| compound | symmetry | system | theory | average DOS within approximately ±0.4 eV of the Fermi level [states/eV per atom] |
|---|---|---|---|---|
| orthorhombic In5AlAs2Sb4 | Pmm2 | - | OFR2 | 0.424 |
| trigonal RhPt4Cu7 | P-3m1 | silver at the platinum position (site 1 of 2), 25% Ag | WC | 0.532 |